Calculated properties

Within r2SCAN meta-GGA, an O atom (bonded to 2 In and 2 Ga; 2.74 Å from the defect) at an O vacancy holding one H (charge -1; as H on metal; the missing O was bonded to 3 In and 1 Ga; nearest metals Zn at 1.4 Å, In at 1.8 Å, In at 2.3 Å, Ga at 3.0 Å and Ga at 3.5 Å) in low-density amorphous structure of InGaZnO4 at 5.53 grams per cubic centimetre (remark: such values missed their lab check; a learned potential made the glass; metals trap two of the electrons, and in HSE06 such forms are almost never as stable as charge +1; includes a lasting rearrangement of the glass; the sign means little, as η is near 1) is found to have a ¹⁷O C_Q of -3.20 MHz and an asymmetry parameter of the nuclear quadrupole interaction of 0.97.